| formula | space group | case | functional | remark | result |
|---|---|---|---|---|---|
| O3TiTl2 | Pnma | (100) facet, O-terminated, with TlO beneath, from the bulk band edges | hybrid DFT (HSE06) | - | VBM depth below vacuum 5.31 eV |
| Au2BaS4Sn | C222_1 | (010) facet, Ba-terminated, with 2 S beneath | r2SCAN+rVV10 | - | theoretical surface bandgap Eg 0.97 eV |
| BaCO3 | Pmmn | neutral O vacancy, site 2b at 0.25 0.75 0.22, O-rich | DFT (r2SCAN) | - | E_f 4.90 eV |
| F11Rh2Sr | I4/mcm | (110) facet, terminated by 4 F, with Rh2F4 beneath, from the bulk band edges | hybrid DFT (HSE06) | - | VBM depth below vacuum 9.73 eV |
| RbMoO3(IO3) | Pna21 | N on O's site, site 4a at 0.06 0.52 0.97 | r2SCAN with HSE06 band edges | further charges may be stable | ZPL (e⁻ capture at q = 0) 2.23 eV; relaxation energy for electron capture in charge state 0 1.26 eV; mean phonon energy ħω for electron capture at q = 0 53 meV; lower limit of the Huang-Rhys parameter for electron capture at q = 0 23.6; classical barrier for electron capture by multiphonon emission at a center of charge 0 0.19 eV; peak emission energy Eem for electron capture at charge 0 (if radiative) 0.97 eV |
| BF2KO | P2_1/c | substitutional sulfur impurity at the fluorine site (S_F), at (0.09, 0.72, 0.37) on a 4e lattice site | hybrid DFT (HSE06) | - | triple donor level (2+/3+) above Ev 0.18 eV; triple donor level (2+/3+) below Ec 7.93 eV; double donor level (+/2+) above Ev 1.32 eV; double donor level (+/2+) below Ec 6.79 eV; donor level (0/+) above Ev 2.55 eV; donor level (0/+) below Ec 5.56 eV |
| Ca3Pd7Si4 | C2/m | (112) facet, PdSi2-terminated, with Pd beneath | DFT (r2SCAN) | - | vacuum work function 3.80 eV |
| SrLaGaS4 | P21/m | (010) surface, ending in S over SrLaGaS2, from the bulk band edges | hybrid DFT (HSE06) | - | CBM depth below vacuum 3.90 eV |